| Crystal | Space group | Case | Theory | Remark | Excess energy of the relaxed damaged cell over the undamaged cell [eV] |
|---|---|---|---|---|---|
| GaN | P63mc | recoiling N atom, wurtzite structure, bonded to 4 Ga, 192-atom cell at 0 K, kicked along [0.45 -1 0.55 0.56], 32° from pointing at a bonded neighbour, on a line that passes 1.0 Å from the Ga atom 1.6 Å ahead, one trajectory after a recoil of 15.7 eV | r²SCAN | not checked against measurements | 7.48 |
| silicon nitride | - | lattice Si atom given an initial recoil energy, β-Si3N4 lattice, 4 N nearest neighbours, 182-atom supercell, 0 K, displacement direction [-0.54 0.06 0.49 -1], 34° from the closest bond direction, line passing 0.3 Å from the Si atom 3.0 Å ahead, one trajectory after a 97.2 eV kick | HSE06 on r2SCAN geometries | not checked against measurements | 19.98 |
| MoS2 | - | recoiling Mo atom, 2H polytype, bonded to 6 S, 150-atom cell at 0 K, at r2SCAN+rVV10's lattice, kicked along [-1 0.73 0.27 -0.02], 55° from pointing at a bonded neighbour, on a line that passes 0.8 Å from the Mo atom 3.1 Å ahead, one trajectory after a recoil of 42.8 eV | RPBE on r2SCAN geometries | not checked against measurements; run without spin, though a magnetic state lies lower | 8.94 |
| boron nitride | F-43m | lattice N atom given an initial recoil energy, 184-atom simulation box at 0 K, individual trajectory at recoil energy 29.7 eV, 4 bonded B neighbours, impulse along [0.17 -1 0.01] at 48° to the direction towards one of them, N atom 3.6 Å forward along the recoil axis and 0.6 Å off it | RPBE on r2SCAN geometries | not checked against measurements | 15.24 |